DFT results

BaNiZnGa2 (No. 123) by r2SCAN → modulus of rigidity (G) 37.9 GPa, modulus of elasticity 95.0 GPa, Poisson ratio (ν) 0.25, mass density 6.37 g/cm^3, bulk modulus (K) 64.5 GPa, A^U 1.2
La3Pt2B2N3 (No. 139) by r2SCAN → modulus of rigidity (G) 83.8 GPa, modulus of elasticity 215 GPa, Poisson ratio (ν) 0.28, mass density 9.44 g/cm^3, bulk modulus (K) 167 GPa, A^U 0.48
Ca3CuIn3Ge2 (P-62m) by r2SCAN → modulus of rigidity (G) 40.8 GPa, modulus of elasticity 98.7 GPa, Poisson ratio (ν) 0.21, mass density 5.43 g/cm^3, bulk modulus (K) 56.7 GPa, A^U 0.06
Fe(BF4)3 (P63/m) by r2SCAN+U+rVV10 → modulus of rigidity (G) 15.9 GPa, modulus of elasticity 40.0 GPa, Poisson ratio (ν) 0.26, mass density 2.96 g/cm^3, bulk modulus (K) 16.8 GPa, A^U 6.4
La2Ga3Al5 (Ibam) by r2SCAN → modulus of rigidity (G) 29.2 GPa, modulus of elasticity 77.5 GPa, Poisson ratio (ν) 0.33, mass density 5.00 g/cm^3, bulk modulus (K) 75.0 GPa, A^U 0.57
Hf3MnN (No. 63) by r2SCAN → modulus of rigidity (G) 89.1 GPa, modulus of elasticity 219 GPa, Poisson ratio (ν) 0.23, mass density 12.2 g/cm^3, bulk modulus (K) 136 GPa, A^U 0.15
LuRhAl (No. 62) by r2SCAN → modulus of rigidity (G) 40.2 GPa, modulus of elasticity 109 GPa, Poisson ratio (ν) 0.35, mass density 9.29 g/cm^3, bulk modulus (K) 123 GPa, A^U 0.90
GdCu2O4 (No. 88) by r2SCAN → modulus of rigidity (G) 66.4 GPa, modulus of elasticity 176 GPa, Poisson ratio (ν) 0.33, mass density 7.43 g/cm^3, bulk modulus (K) 167 GPa, A^U 1.0
CaAgAl (No. 74) by r2SCAN → modulus of rigidity (G) 38.6 GPa, modulus of elasticity 96.2 GPa, Poisson ratio (ν) 0.25, mass density 4.58 g/cm^3, bulk modulus (K) 63.5 GPa, A^U 0.16
Ag2BeGeO4 (No. 82) by r2SCAN → modulus of rigidity (G) 32.4 GPa, modulus of elasticity 89.8 GPa, Poisson ratio (ν) 0.38, mass density 6.37 g/cm^3, bulk modulus (K) 128 GPa, A^U 0.33
MoCoPt6 (No. 12) by r2SCAN → modulus of rigidity (G) 101 GPa, modulus of elasticity 268 GPa, Poisson ratio (ν) 0.33, mass density 18.5 g/cm^3, bulk modulus (K) 261 GPa, A^U 0.68
La4YTe5 (No. 139) by r2SCAN+rVV10 → modulus of rigidity (G) 23.7 GPa, modulus of elasticity 63.1 GPa, Poisson ratio (ν) 0.33, mass density 6.49 g/cm^3, bulk modulus (K) 62.1 GPa, A^U 6.1
Ba2CuTaO6 (No. 225) by r2SCAN → modulus of rigidity (G) 87.6 GPa, modulus of elasticity 220 GPa, Poisson ratio (ν) 0.26, mass density 7.79 g/cm^3, bulk modulus (K) 152 GPa, A^U 0.23
Co3(PO4)2·H2O (No. 14) by r2SCAN+U → modulus of rigidity (G) 30.4 GPa, modulus of elasticity 80.1 GPa, Poisson ratio (ν) 0.32, mass density 3.58 g/cm^3, bulk modulus (K) 71.5 GPa, A^U 0.21
ZrTeS (No. 160) by r2SCAN+rVV10 → modulus of rigidity (G) 15.8 GPa, modulus of elasticity 40.4 GPa, Poisson ratio (ν) 0.28, mass density 5.05 g/cm^3, bulk modulus (K) 25.2 GPa, A^U 5.8
Sc5Mg4Zr (P4/mmm) by r2SCAN → modulus of rigidity (G) 26.3 GPa, modulus of elasticity 67.9 GPa, Poisson ratio (ν) 0.29, mass density 2.93 g/cm^3, bulk modulus (K) 53.9 GPa, A^U 9.2
YCr(BO3)2 (R-3) by r2SCAN+U → modulus of rigidity (G) 78.3 GPa, modulus of elasticity 205 GPa, Poisson ratio (ν) 0.31, mass density 4.21 g/cm^3, bulk modulus (K) 170 GPa, A^U 1.3
TaCoRhGa (No. 216) by r2SCAN → modulus of rigidity (G) 80.7 GPa, modulus of elasticity 216 GPa, Poisson ratio (ν) 0.34, mass density 12.1 g/cm^3, bulk modulus (K) 220 GPa, A^U 1.6
Sc2GeTe (R-3m) by r2SCAN → modulus of rigidity (G) 45.4 GPa, modulus of elasticity 113 GPa, Poisson ratio (ν) 0.24, mass density 5.15 g/cm^3, bulk modulus (K) 71.8 GPa, A^U 0.46
Rh2TiGe (I4/mmm) by r2SCAN → modulus of rigidity (G) 78.6 GPa, modulus of elasticity 211 GPa, Poisson ratio (ν) 0.34, mass density 9.62 g/cm^3, bulk modulus (K) 222 GPa, A^U 1.2
Nb2MoFe (No. 123) by r2SCAN → modulus of rigidity (G) 63.3 GPa, modulus of elasticity 171 GPa, Poisson ratio (ν) 0.35, mass density 8.87 g/cm^3, bulk modulus (K) 189 GPa, A^U 0.79
Ba6O3NF2 (C2/m) by r2SCAN → modulus of rigidity (G) 31.1 GPa, modulus of elasticity 80.0 GPa, Poisson ratio (ν) 0.29, mass density 5.88 g/cm^3, bulk modulus (K) 62.7 GPa, A^U 0.25
Ba2GaBiSb (No. 59) by r2SCAN+rVV10 → modulus of rigidity (G) 14.1 GPa, modulus of elasticity 36.4 GPa, Poisson ratio (ν) 0.30, mass density 5.93 g/cm^3, bulk modulus (K) 29.8 GPa, A^U 0.34
ZrNbMn (No. 74) by r2SCAN → modulus of rigidity (G) 57.6 GPa, modulus of elasticity 148 GPa, Poisson ratio (ν) 0.29, mass density 7.23 g/cm^3, bulk modulus (K) 115 GPa, A^U 0.09